Formula & Space group & System & Functional & Remark & Result & expt. \\
\hline
orthorhombic Al$_{4}$NP$_{2}$Sb & Pmm2 & - & DFT-PBEsol & - & volume 18.7 Å³ per atom & - \\
monoclinic Al$_{2}$In$_{3}$N$_{3}$P$_{2}$ & Cm & neutral In vacancy (site 3 of 3), 30 atoms per supercell & DFT-PBEsol & doubtful: the moment doesn't fit the electron count, so bands are partly filled on this k-mesh & net spin moment of the cell 0.833 μB; largest spin moment on one atom 0.241 μB & - \\
Nb3Al2C & P4132 & Cr substituting for Nb, 4.17% Cr & DFT-PBEsol & doubtful: the moment doesn't fit the electron count, so bands are partly filled on this k-mesh & net spin moment of the cell 1.615 μB; largest spin moment on one atom 1.265 μB & - \\
monoclinic Cu$_{4}$Hf$_{3}$Si$_{4}$ & C2/m & substitutional In on the Si site (3-fold site), 1/12 substitution & DFT-r2SCAN & - & substitution energy 1.61 eV & - \\
cubic GaCoSc$_{2}$ & Fm$\bar{3}$m & neutral Sc-on-Ga antisite defect, 32-atom supercell, elemental reference states & r2SCAN+rVV10 & not the ground state & formation energy 3.07 eV & - \\
W & Pm-3n & (110) surface, 4.4 Å film & DFT-PBEsol & - & work function 4.68 eV & W (Im-3m): work function = 5.44 eV (single crystal, (110) face, measured with Sr atomic beam, hot surface, surface ionisation) \\
HAlTeO5 & C2/c & - & DFT-r2SCAN & - & calculated band gap 2.20 eV & - \\
rhombohedral Zn$_{2}$HgS$_{3}$ & R3 & neutral S vacancy (site 1 of 4), 24-atom supercell, elemental reference states & DFT-PBEsol & - & formation energy 1.79 eV & - \\